DFT results

[r²SCAN+rVV10] PbZnS2 in Pmn21, No. 31, pressurized to 1 GPa (remark: without LO-TO splitting): maximum zone-center phonon frequency (no LO-TO splitting) = 352 cm-1